Task: estimate the DFT-r2SCAN result for BaIrInSn (R3m).
Answer: states at Fermi level with spin-orbit coupling 0.58 per eV per atom

Task: estimate the DFT-r2SCAN result for ZrGeAs (Pnma).
Answer: band centre from the Fermi level (filled shells, As 4s) -10.96 eV, electrons per atom (filled shells, As 4p) 3.6 and band centre from the Fermi level (filled shells, As 4p) -2.99 eV

Q: What does DFT-r2SCAN give for wurtzite-stannite Cu2MnGeS4?
A: The hole mass (along a) is 0.87 m_e, the hole mass (along b) is 2.5 m_e and the hole mass (along c) is 2.7 m_e.

Task: estimate the r2SCAN+rVV10 result for Al2Si2O5(OH)4 (Cc).
Answer: electrons per atom (filled shells, O 2p) 5.1 and band centre from the valence band top (filled shells, O 2p) -2.94 eV

Q: What does DFT-r2SCAN give for V6AuAl (Pm-3)?
A: The net moment is 0.00 μB per atom.

Task: estimate the DFT-r2SCAN result for intermetallic TaFe4Ru (F-43m).
Answer: plasma frequency 3.43 eV, rms Fermi velocity 2.77 ×10⁵ m/s, resistivity times mean free path 12.8 ×10⁻¹⁶ Ω m² and spin polarisation of current 16 %

Task: estimate the r2SCAN+rVV10 result for CeAuSb2 (cerium gold antimonide) (P4/nmm).
Answer: density 9.61 g/cm³

Task: estimate the DFT-r2SCAN result for Sc2N (scandium nitride) (P63mc).
Answer: plasma frequency 2.28 eV, rms Fermi velocity 3.00 ×10⁵ m/s, resistivity times mean free path 29.1 ×10⁻¹⁶ Ω m², lowest plasma frequency 0.39 eV, highest plasma frequency 2.78 eV and resistivity times mean free path along best axis 19.6 ×10⁻¹⁶ Ω m²

Task: estimate the r2SCAN+rVV10 result for K2SnSe3 (potassium tin selenide) (P-1).
Answer: gap slope with pressure 0.1 meV/GPa, calculated gap slope with log volume 0.00 eV, calculated least direct gap slope with log volume 0.00 eV and hydrostatic bulk modulus 16.6 GPa

Task: estimate the DFT-r2SCAN result for KSrHgSb (F-43m).
Answer: r2SCAN gap without the coupling 1.24 eV

Q: What does r2SCAN+rVV10 give for SrCa2SnBr8 (strontium calcium tin bromide) (P2/m)?
A: The volume is 33.9 Å³ per atom.

Task: estimate the r2SCAN+rVV10 result for Rb4GeTcS6 (P1).
Answer: mean electron mass 9.90 electron masses

Q: What does DFT-r2SCAN give for YGaGe (Cc)?
A: The colour CIELAB (L*) is 76, the colour CIELAB (a*) is 1, the colour CIELAB (b*) is 2 and the colour CIELAB (C*) is 2.

In experiments on CaWO4 (I41/a), the longitudinal speed of sound is 4.616 km/s (tetragonal, 293 K, Hill average of single-crystal elastic constants), the transverse speed of sound is 2.466 km/s (tetragonal, 293 K, Hill average of single-crystal elastic constants) and the Debye temperature is 348.1 K (tetragonal, 295 K, from elastic constants, Hill average of measured adiabatic single-crystal elastic constants).
Task: estimate the DFT-r2SCAN result for CaWO4 (I41/a).
Answer: bulk over shear modulus 2.20, longitudinal sound speed 4.70 km/s, transverse sound speed 2.50 km/s, mean sound speed 2.79 km/s, Debye temperature 354 K and minimum lattice thermal conductivity 0.98 W/(m K)

Task: estimate the DFT-r2SCAN result for intermetallic Sr3Mg4Pd4 (Immm).
Answer: interband ε2 (0.5 eV) 70, interband ε2 (0.75 eV) 38, interband ε2 (1 eV) 37, interband ε2 (1.25 eV) 28, interband ε2 (1.5 eV) 18 and interband ε2 (2 eV) 10

Task: estimate the DFT-r2SCAN result for Ac2MnSbS6 (P21/c).
Answer: field gradient Vzz (Mn) 1.77 ×10²¹ V/m², field gradient's asymmetry (Mn) 0.39, quadrupole coupling size (Mn) 14.1 MHz, highest NQR line (Mn) 4.11 MHz, field gradient Vzz (Ac) -12.7 ×10²¹ V/m² and field gradient's asymmetry (Ac) 0.39

Task: estimate the r2SCAN+rVV10 result for intermetallic Y5PtBi2 (Pnma).
Answer: elastic constant (C11) 95.5 GPa, elastic constant (C12) 50.0 GPa, elastic constant (C13) 31.8 GPa, elastic constant (C22) 114 GPa, elastic constant (C23) 53.0 GPa and elastic constant (C33) 108 GPa

Q: What does DFT-r2SCAN give for intermetallic YThOsGa (Amm2)?
A: The electrons per atom (filled shells, Y 4d) is 1.9, the band centre from the Fermi level (filled shells, Y 4d) is -1.81 eV, the electrons per atom (filled shells, Th 6d) is 2.8, the band centre from the Fermi level (filled shells, Th 6d) is -2.36 eV, the electrons per atom (filled shells, Th 5f) is 0.6 and the band centre from the Fermi level (filled shells, Th 5f) is -1.48 eV.

Q: What does DFT-r2SCAN give for intermetallic La2Ga2Sn (Cmcm)?
A: The plasma frequency is 2.45 eV, the rms Fermi velocity is 4.28 ×10⁵ m/s, the resistivity times mean free path is 36.0 ×10⁻¹⁶ Ω m², the lowest plasma frequency is 0.88 eV, the highest plasma frequency is 3.15 eV and the resistivity times mean free path along best axis is 21.8 ×10⁻¹⁶ Ω m².

Task: estimate the DFT-r2SCAN result for IrIn6Ge2 (iridium indium germanide) (P-62m).
Answer: permittivity at 633 nm (ε1) -14 and permittivity at 633 nm (ε2) 38

Task: estimate the DFT-r2SCAN result for Ni5SnSb (nickel tin antimonide) (P4/mmm).
Answer: unscreened plasma energy of free electrons 3.94 eV, least unscreened plasma energy over polarisations 3.60 eV, lowest plasmon 16.63 eV, plasmonic quality −ε1/ε2 at 633 nm 0.67, sunlight absorbed by an opaque piece 36 % and daylight through a 10 nm film 33 %

Task: estimate the DFT-r2SCAN result for intermetallic ZrRuPdIn (F-43m).
Answer: states at the Fermi level 0.73 per eV per atom

Task: estimate the DFT-r2SCAN result for ZrTi6Ge4 (R-3m).
Answer: electrons per atom (filled shells, Zr 4d) 3.1, band centre from the Fermi level (filled shells, Zr 4d) -1.94 eV, electrons per atom (filled shells, Ti 3d) 2.9, band centre from the Fermi level (filled shells, Ti 3d) -1.54 eV, electrons per atom (filled shells, Ge 4s) 1.4 and band centre from the Fermi level (filled shells, Ge 4s) -9.01 eV

Q: What does DFT-r2SCAN give for intermetallic Sc6Rh2Al (Immm)?
A: The width of hyperbolic range is 0.00 eV and the mean interband ε2 from 800 to 2500 nm is 42.